DFT results

SnGe (space group Fmmm)
functional: optB86b-vdW
remark: doubtful: it includes the strain energy of another functional's geometry
formation energy: 0.10 eV/atom

baddeleyite-type TaNO(010), 5.1 Å thick
functional: WC
electron affinity: 2.59 eV

hexagonal VSi₂(0001), 4.2 Å thick
functional: PBEsol
density of states within about 0.2 eV of the Fermi level: 0.791 states/eV per atom

MgZnGe2O4 (space group Pm)
functional: PBEsol
mean distance from Zn to its 3 nearest neighbours: 1.958 Å